{"formula": "TiMo₅Al₂", "sg": "R3̄m, rhombohedral", "case": "Ga-on-Al substitution, 1 in every 8 substituted", "xc": "optB86b-vdW", "remark": "doubtful: it includes the strain energy of another functional's geometry", "substitution energy E_sub [eV]": 0.21}
{"formula": "Ca₂BiSbO₆", "sg": "R3, rhombohedral", "case": "Sn-on-Bi substitution, 1 in every 4 substituted", "xc": "DFT-PBEsol", "substitution energy E_sub [eV]": 0.11}